Co (space group P6$_3$/mmc, #194), P bound to a monovacancy, ferromagnetic by RPBE (remark: not checked against measurements) -> base-10 logarithm of the number of vacancies per host atom needed to bind half of the phosphorus atoms at 100 °C -56.1, base-10 logarithm of the number of vacancies per host atom needed to bind half of the phosphorus atoms at 400 °C -31.2, base-10 logarithm of the number of vacancies per host atom needed to bind half of the phosphorus atoms at 800 °C -19.7
TiN (space group Fm$\bar{3}$m, #225), V_Ti–P complex by RPBE on rescaled r2SCAN geometries (remark: not checked against measurements; the small cell strains the interstitial, raising its energy) -> base-10 logarithm of the number of vacancies per host atom needed to bind half of the phosphorus atoms at 100 °C -66.4, base-10 logarithm of the number of vacancies per host atom needed to bind half of the phosphorus atoms at 400 °C -37.0, base-10 logarithm of the number of vacancies per host atom needed to bind half of the phosphorus atoms at 800 °C -23.3